Simulation summary

gallium(III) arsenide, Ag dopant on a Ga site, charge -1, spin 1/2, about C1 symmetry, nucleus: As with 4 Ga at 2.46 to 2.47 Å, 3.96 Å from the atom with the most spin
functional: PBEsol on HSE06 geometries
remark: sensitive to the k-mesh; rough, as it's sensitive to the k-mesh
⁷⁵As nuclear quadrupole coupling constant: -7.47 MHz